Simulation summary

We ran PET-OMat-S (machine-learned potential) on CoRuMoW (Pmmm, No. 47) and found that its atomic volume is 14 Å³/atom.